Computed values

Calculations on the 4-cation-layer unsupported (011) slab of polar Pmn2_1 HfO2 (indexed with a = 3.4 Å, b = 5.1 Å, c = 3.8 Å, no adsorbates, positive and negative faces defined by the polarization of the unrelaxed slab) with LDA on r2SCAN+rVV10 geometries (remark: not checked against measurements) yield a ΔE_bulk of the parent phase relative to the m-phase (P21/c) of 101.0 meV per cation.